First-principles data

compound; symmetry; system; theory; work function Φ [eV]
HfTiN2; Pmmn; (010) surface, 6.6 Å film; r2SCAN; 2.3
(001)-oriented Zn2Al3 surface; No. 71; d_slab = 7.1 Å; optB88-vdW; 4.3